Simulation summary

[r2SCAN] KLiCN2 (space group P2/c): hole effective mass along [010] = 0.84 m_e, effective hole mass along the ab-plane normal = 4.7 m_e, m_h* along a = 22 m_e
[r²SCAN+U] trigonal Ba3Fe2TiO9 (space group P-3m1, no. 164): ab-plane hole mass = 2.1 m_e, effective hole mass along the crystallographic c axis = 13 m_e
[r²SCAN+U] orthorhombic Mg14ZnCoO16 (space group Pmmm, no. 47): hole effective mass along [010] = 0.83 m_e, m_h* along a = 2.2 m_e
[r²SCAN+U] tetragonal MnPtHfO6 (space group P4_2nm, no. 102): ab-plane hole mass = 2.4 m_e, effective hole mass along the crystallographic c axis = 17 m_e
[r²SCAN+rVV10] CuAu-I In0.5Al0.5As: ab-plane hole mass = 0.36 m_e, effective hole mass along the crystallographic c axis = 0.49 m_e
[r2SCAN] layered hexagonal MgMoN2: ab-plane hole mass = 0.34 m_e, effective hole mass along the crystallographic c axis = 1.1 m_e
[r²SCAN+rVV10] orthorhombic BaPrAgSe2S (space group Cmcm, no. 63): m_h* along a = 0.50 m_e, hole effective mass along [010] = 0.81 m_e, effective hole mass along the crystallographic c axis = 1.4 m_e
[r²SCAN+rVV10] Mg(NH3)2Br2 (space group Pnma): effective hole mass along the crystallographic c axis = 1.1 m_e, m_h* along a = 2.0 m_e, hole effective mass along [010] = 2.8 m_e